compound & space group & case & theory & remark & electric quadrupole interaction constant eQV_zz/h of O-17 [MHz] \\
\hline
HfO2 & Pca21 & Al on Hf's site next to N on O's site, charge -1, spin 1/2, on the O site with 3 Hf at a mean 2.10 Å, about C1 symmetry, nucleus: O with 3 Hf at 2.02 to 2.10 Å, 2.9 Å from the atom with the most spin & DD-PBE0 on HSE06 geometries & the electron may be partly the host's own; the sign means little, as η is near 1 & -0.97 \\